DFT results

When C13H9AlBCl6N (P-1) is calculated with r2SCAN+rVV10, the calculated E_g is 1.93 eV.
We ran r2SCAN on Sc2PtSn (#11) and found that its minimum Sc–Pt interatomic distance is 2.76 angstrom and its minimum Pt–Sn interatomic distance is 2.87 angstrom.
We ran r2SCAN on FeCo2Ni (#123) and found that its ρλ along the worst axis is 7.71 ×10⁻¹⁶ Ω m² and its transport spin polarisation is 51 %.
We ran r2SCAN on Sr2Al2Ge2P (C2/m) and found that its ΔH_f is -0.65 eV atom⁻¹.
When Y2CuGa (P4/mmm) is calculated with r2SCAN, the interband ε_2 at 0.5 eV is 22, the interband ε_2 at 0.75 eV is 20, the interband ε_2 at 1 eV is 22, the interband ε_2 at 1.25 eV is 25, the interband ε_2 at 1.5 eV is 28 and the interband ε_2 at 2 eV is 18.
When BaSrNb2O6 (#123) is calculated with r2SCAN, the compression modulus is 187 GPa.
When Y10B2Br15 (#2) is calculated with r2SCAN+rVV10, the minimum Y–B interatomic distance is 2.47 angstrom and the minimum Y–Br interatomic distance is 2.83 angstrom.
When TiNbSe4 (P2/m) is calculated with r2SCAN+rVV10, the lightness (L*) is 63, the CIE 1976 a* coordinate is 12, the b* value is 9 and the chroma in the CIE L*a*b* colour space is 15.
When BaMgRh (#129) is calculated with r2SCAN, the electric field gradient V_zz at Ba is -1.78 ×10²¹ V/m², the η of the EFG at Ba is 0.00, the magnitude of the Ba quadrupole coupling constant is 10.1 MHz, the frequency of the uppermost Ba NQR line is 5.07 MHz, the electric field gradient V_zz at Mg is 0.06 ×10²¹ V/m² and the η of the EFG at Mg is 0.00.
We ran r2SCAN+rVV10 on C4H11NO6P2 (#2) and found that its energy above the hull (EAH) is 91 meV atom⁻¹, its cohesive energy per atom is 4.45 eV atom⁻¹ and its volumetric mass density is 1.90 g/cc.
When Ba2SeF2 (#139) is calculated with r2SCAN+SOC, the magnitude of the valence-band spin splitting is 0.00 meV, the linear spin-splitting coefficient for holes is 0.00 eV Å, the spin splitting of the conduction band is 0.00 meV and the conduction band spin splitting parameter α_c is 0.00 eV Å.
We ran r2SCAN on Cs2PbI3Cl (#71) and found that its bandgap (r2SCAN, SOC not included) is 2.24 eV.
When Ca5In2 (#72) is calculated with r2SCAN, the elastic stiffness constant C11 is 49.2 GPa, the elastic stiffness constant C12 is 17.8 GPa, the elastic stiffness constant C13 is 20.3 GPa, the elastic stiffness constant C22 is 48.4 GPa, the elastic stiffness constant C23 is 16.2 GPa and the elastic stiffness constant C33 is 49.5 GPa.
When LaCu2In5 (Immm) is calculated with r2SCAN, the lightness (L*) is 86, the CIE 1976 a* coordinate is 0.00, the b* value is 2 and the chroma in the CIE L*a*b* colour space is 2.
We ran r2SCAN on MnPt12Zn3 (#123) and found that its ΔH_f is -0.41 eV atom⁻¹.
When AgScTe2 (#160) is calculated with r2SCAN+rVV10, the electric field gradient V_zz at Ag is -5.73 ×10²¹ V/m², the η of the EFG at Ag is 0.00, the electric field gradient V_zz at Sc is -0.57 ×10²¹ V/m², the η of the EFG at Sc is 0.00, the magnitude of the Sc quadrupole coupling constant is 3.04 MHz and the frequency of the uppermost Sc NQR line is 0.650 MHz.
We ran r2SCAN on ScMg2Cu9 (#166) and found that its Sc 3d partial density of states at the Fermi level per eV per Sc atom is 1.20 and its Cu 3d partial density of states at the Fermi level per eV per Cu atom is 0.11.
When SnPO4 (#14) is calculated with r2SCAN, the minimum P–O interatomic distance is 1.52 angstrom and the minimum Sn–O interatomic distance is 2.01 angstrom.
We ran r2SCAN+rVV10 on Ag6TiCl12 (#148) and found that its mean Bader basin volume V_Bader of Ag is 18.9 Å³, its mean Bader basin volume V_Bader of Ti is 8.3 Å³ and its mean Bader basin volume V_Bader of Cl is 26.0 Å³.
When FeRu2Ir3 (#11) is calculated with r2SCAN, the minimum Ru–Ir interatomic distance is 2.64 angstrom, the minimum Fe–Ir interatomic distance is 2.65 angstrom and the shortest Ir–Ir distance is 2.68 angstrom.
When half-Heusler TiRhBi is calculated with r2SCAN, the dE_g/dP is 5.6 meV/GPa, the calculated ∂E_g/∂(ln V) is -0.77 eV and the hydrostatic bulk modulus is 138 GPa.
We ran r2SCAN+rVV10 on Cu2InTe3 (#9) and found that its elastic stiffness constant C44 is 13.6 GPa, its elastic stiffness constant C55 is 15.7 GPa, its elastic stiffness constant C66 is 20.2 GPa, its elastic stiffness constant C15 is 7.0 GPa, its elastic stiffness constant C25 is -6.8 GPa and its elastic stiffness constant C35 is 1.3 GPa.
We ran r2SCAN+rVV10 on Ni2AsSe2 (P63/mmc) and found that its interband ε_2 at 3 eV is 9.9 and its interband ε_2 at 5 eV is 7.6.
We ran r2SCAN on Ba2P2TeO9 (#2) and found that its electron effective mass along [1−10] is 0.95 mₑ and its m_e* (4° from [110]) is 1.7 mₑ.